{"formula": "ordered Ta₀.₅Nb₀.₅Te₄", "sg": "No. 89", "case": "(100) surface, slab thickness = 13.3 Å", "xc": "PBE", "work function [eV]": 4.67}
{"formula": "PtCu4", "sg": "Immm", "case": "(001) surface, 6.5 Å film", "xc": "PBE", "work function [eV]": 4.13}
{"formula": "TaSnS4", "sg": "P2/m", "case": "sheet, 1 layer", "xc": "LDA", "work function [eV]": 5.69}
{"formula": "RhCo₂", "sg": "No. 71", "case": "(010) surface, slab thickness = 7.2 Å", "xc": "PBEsol", "work function [eV]": 4.71}
{"formula": "Ca₃Hg₂", "case": "(100) slab, thickness ~8 Å, Tl replacing the outermost Hg atoms", "xc": "PBE+D4", "work function [eV]": 3.23}
{"formula": "TaWGe2Si2", "sg": "C2/m", "case": "(100) surface, 16.4 Å film", "xc": "PBE", "work function [eV]": 4.26}
{"formula": "NbPS", "sg": "No. 71", "case": "(001) surface, slab thickness = 17.8 Å", "xc": "PBEsol", "work function [eV]": 5.09}
{"formula": "MnVC₂", "sg": "No. 187", "case": "(11-20) surface, slab thickness = 8.0 Å", "xc": "LDA", "remark": "doubtful", "work function [eV]": 4.63}
{"formula": "hexagonal MoSi₂", "case": "(0001) surface, slab thickness = 13.1 Å", "experiment": "MoSi2 (I4/mmm): work function = 4.73 eV", "xc": "r2SCAN", "work function [eV]": 4.11}
{"formula": "BeCo₂Si", "sg": "No. 225", "case": "(110) surface, slab thickness = 5.6 Å", "xc": "PBEsol", "work function [eV]": 5.13}
{"formula": "α-AuSe", "case": "freestanding sheet, 2 ML", "xc": "PBE+D3", "work function [eV]": 5.00}
{"formula": "α-Ta₂C", "sg": "No. 164", "case": "(11-20) surface, slab thickness = 6.2 Å", "xc": "PBE", "work function [eV]": 3.61}
{"formula": "Ca₂Sn", "sg": "No. 62", "case": "(001) surface, slab thickness = 4.8 Å", "xc": "PBE", "work function [eV]": 2.45}
{"formula": "PtPdGeSi", "sg": "Pmn21", "case": "(100) surface, 3.6 Å film", "xc": "PBEsol", "work function [eV]": 4.83}
{"formula": "MoTe₂", "case": "As_Te in a sheet, 7.14% As doping", "xc": "PBEsol", "remark": "doubtful", "work function [eV]": 4.88}
{"formula": "AuAg₂", "sg": "No. 164", "case": "(0001) surface, slab thickness = 7.2 Å", "xc": "PBE", "work function [eV]": 4.60}